How well do first-principles methods describe Cs2ScAgCl6 (Fm-3m)?

Lattice constant a: calculated: DFT-PBEsol 10.32 Å; DFT-HSE06 10.55 Å; DFT-PBE 10.59 Å; DFT-r2SCAN 10.46 Å | experiment: 10.452 Å (elpasolite (cubic K2NaAlF6 type), powder X-ray diffraction)